InAlLa₂O₆ (space group R3̄) by HSE → average volume per atom 12.4 Å³ per atom
AlTi₂O (space group P6₃/mmc) by WC → average volume per atom 12.8 Å³ per atom
RuSc₆S₂ (space group P6̄2m) by MACE-MPA-0 (machine-learned potential) → average volume per atom 18.8 Å³ per atom
Pt₅Cr (space group Pm), +1.2% uniaxial strain along [010] by PET-OMat-S (machine-learned potential) → average volume per atom 15.3 Å³ per atom
Al₂Ru₂Ce₂C (space group C2/m), -0.5% uniaxial strain along [100] by GGA-PBEsol → average volume per atom 18.2 Å³ per atom
In₂SbAl₂P₅ (space group I4̄m2) by r2SCAN+SOC → average volume per atom 24.5 Å³ per atom
PdErO₂ (space group R3̄m) by GGA-PBEsol → average volume per atom 15.1 Å³ per atom
B₂Al₃N₄P (space group I4̄m2) by rMS-RPBEl → average volume per atom 10.0 Å³ per atom
Mg₂KF₅ (space group Immm) by r²SCAN → average volume per atom 11.5 Å³ per atom
In₂CaTe₄ (space group I422) by r²SCAN → average volume per atom 34.7 Å³ per atom
Nb2TiTaC4 (space group P3m1) by GGA-PBEsol → average volume per atom 12.4 Å³ per atom
ZnHgSTe (space group R3m) by revTPSS → average volume per atom 27.0 Å³ per atom
NiN₄H₆O₄ (space group C2/m), at 4 GPa by r2SCAN+rVV10 → average volume per atom 7.5 Å³ per atom
V₂Se₃SH₂ (space group Cm) by r2SCAN+D3(BJ) → average volume per atom 14.5 Å³ per atom
BiSc₂LiO₆ (space group R3), -0.75% biaxial strain in the (0001) plane by BEEF-vdW → average volume per atom 12.3 Å³ per atom
SrAuAs (space group P-6m2), -2.4% biaxial strain in the (0001) plane by HSE03+SOC → average volume per atom 24.2 Å³ per atom